Calculated properties

strained cells' levels (r2SCAN, without spin-orbit coupling) run on tin selenohypodiphosphate (Sn₂P₂Se₆) (space group R3̄, No. 148), temperature: 600, bands: hse06, carriers: holes, doping: 19 finished: hole deformation potential Ξ_h = 2.2 eV
r2SCAN meta-GGA run on MgRhGa (space group P3̄m1, No. 164) finished: ΔH_f = -0.54 eV/atom